DFT results

When a C atom (in C4H11NSi; bonded to 3 H and N) of the adsorbed product of the step O-SiMe2(NMe2)* + H → O-SiMe2(NMeCH2)* + H2 (earlier: SiMe2(NMe2)2 binds at O-H and loses NMe2 as HNMe2) on α-cristobalite SiO2(101) surface with 4.9 single silanol groups per nm² (adsorption density 0.61 nm⁻²) is calculated with r2SCAN+rVV10 (remark: the product may have lower forms), the bonded C–H distance is 1.09 angstrom, the bonded C–N distance is 1.47 angstrom and the z − z(top heavy atom of the adsorbate-free surface) is 1.7 angstrom. When an O atom (neighbours In at 2.13 Å (which has 5 O), In at 2.17 Å (3 O), In at 2.24 Å (5 O), In at 2.62 Å (6 O); 2.59 Å from the defect) at an O vacancy holding one H (charge 0; as H on metal; the missing O was bonded to 2 In and 1 Zn; nearest metals Zn at 1.9 Å, In at 2.2 Å, In at 2.2 Å, In at 3.2 Å and Zn at 3.2 Å) in InGaZnO4 (amorphous, low density, 5.53 g/cm³) is calculated with LAK on r2SCAN geometries (remark: not checked against measurements; a learned potential made the glass; it may ionize in a larger cell; this form is never the stable one in HSE06), the one-third of the trace of the ¹⁷O hyperfine tensor is -49.2 MHz, the ¹⁷O HFC tensor principal value of least magnitude is -39.7 MHz, the ¹⁷O hyperfine tensor eigenvalue of second-largest magnitude is -39.8 MHz and the principal ¹⁷O hyperfine coupling constant of largest magnitude is -68.1 MHz. We ran r2SCAN+rVV10 on HfO2:Y,Nb (12.5 and 12.5 cat%, respectively) in the monoclinic P21/c phase (zero stress, one Hf24Y4Nb4O64 special quasirandom structure (SQS)) and found that its beta angle of the monoclinic unit cell is 99.1 deg and its crystal volume per cation-sublattice site is 34.60 Å^3. When the gas-phase reaction e + YH → H⁺ + Y + 2e is calculated with CCSD(T)//ωB97X-D3(BJ) (remark: not checked against measurements; an atom's spin-orbit lowering may be too small), the thermodynamic threshold (T = 0 K) is 16.45 eV. When the reaction CH3O* → CH3* + O* on Ru/Si-terminated CsCl-type RuSi(110) is calculated with optB88-vdW//rev-vdW-DF2 (remark: the same calculation in rev-vdW-DF2 missed its lab check; the program warned about an electronic state), the intrinsic activation energy of the surface step, from the adsorbed reactant is 1.61 eV. We ran r2SCAN on HSE06 geometries on the (F_i + V_Ge) complex in zincblende Si0.5Ge0.5 (an ordered alloy, charge -1, spin 1, about Cs symmetry, nucleus: Si with 4 Ge at 2.40 to 2.41 Å, 2.41 Å from the atom with the most spin, mean of 2 alike) (remark: the isotropic part lacks core polarization) and found that its A_iso(²⁹Si) is -11.8 MHz and its anisotropic ²⁹Si hyperfine constant b (A∥ = a + 2b) is -2.58 MHz. When polar orthorhombic (Pca2_1) HfO2, Al on 3.12% of cation sites, Gd on 3.12% of cation sites, compensating O vacancies on 1.56% of O sites (zero stress, one Hf30AlGdO63 SQS supercell, coherent switching path through the t-phase) is calculated with DFT-r2SCAN (remark: not checked against measurements; the tetragonal structure is distorted), the switching barrier Eb is 53.0 meV per formula unit, the total energy change on polarization reversal with the dopant configuration frozen is 10.6 meV per formula unit and the spontaneous polarization Ps (half the switched charge along c) is 45.8 μC cm⁻². When the gas-phase ion-pair formation e⁻ + MoClI → MoCl⁺ + I⁻ + e⁻ is calculated with ωB97M-V//ωB97X-D3(BJ) (remark: not checked against measurements), the thermodynamic threshold (T = 0 K) is 7.63 eV.